DFT results

KHfReO6 in P4/nmm / HSE06 / theoretical smallest direct gap 2.34 eV
PdPtSe2 in Pmna / r2SCAN+rVV10 / E_f -0.3 eV atom⁻¹
Li2CoInO4 in C2/m / HSE06 / E_f -1.7 eV atom⁻¹
CsMgH3 in R-3m / r2SCAN / volume per atom 17 Å³/atom
Cs2MgBe2Se4 in P42/mcm / r2SCAN+rVV10 / volume per atom 26 Å³/atom
La2MgZrO6 in P21/c / r2SCAN / density 6.13 g/cm3 / energy relative to the most stable decomposition products 4 meV atom⁻¹ / E_coh 6.83 eV atom⁻¹
TaPd2 in Immm / r2SCAN / theoretical band gap 0.0 eV
ordered Zr0.5Ti0.5F3 in R-3 / r2SCAN+rVV10 / E_f -3.7 eV atom⁻¹